DFT results

According to r2SCAN, LaZnCu4 (F-43m) has a density of 8.110 g/cm³, a mean distance to the nearest neighbour of 2.664 Å, a lattice constant a of 7.214 Å and a mean distance from the Zn site to its 16 nearest neighbours of 3.020 Å.
According to LDA (VWN), RuW4 (I4/mmm) (fixed W4Ag cell) has a density of states within about 0.2 eV of the Fermi level of 1.165 states/eV per atom.
According to r2SCAN+rVV10, ZrS2 (R-3m) has a lattice constant a of 3.679 Å, a lattice constant c of 17.97 Å, a density of 3.675 g/cm³ and a mean distance to the nearest neighbour of 2.566 Å. Measurements on ZrS2 (hexagonal, P-3m1) find a density of 3.87 g/cm³.
At the AM05 level, NiMnTiHf (P4mm) shows an energy of formation of -0.35 eV/atom.